Q: What does GFN1-xTB (tight binding) give for PbSi<sub>3</sub>CGe<sub>3</sub> in Pmm2, #25?
A: The bulk modulus is 82 GPa.

Q: What does DFT (PBEsol) give for Zn<sub>4</sub>CdMgTe<sub>6</sub> in P3m1, #156?
A: The bulk modulus is 45 GPa.

Q: What does DFT-LDA give for Te<sub>2</sub>As<sub>2</sub>S in R-3m, #166?
A: The bulk modulus is 42 GPa.

Q: What does HSE06 hybrid DFT give for V2Ga in I4/mmm?
A: The bulk modulus is 175 GPa.

Task: estimate the SevenNet-l3i5 (machine-learned potential) result for AlZnCuTi in F-43m, #216.
Answer: bulk modulus 118 GPa

Task: estimate the DFT (PBEsol) result for BSi2As in I-42d.
Answer: bulk modulus 111 GPa

Q: What does PET-OMat-S (machine-learned potential) give for Ga3AlN3P in P3m1?
A: The bulk modulus is 128 GPa.

Task: estimate the PET-OMat-S (machine-learned potential) result for KBaTi2O6 in Fm-3m.
Answer: bulk modulus 148 GPa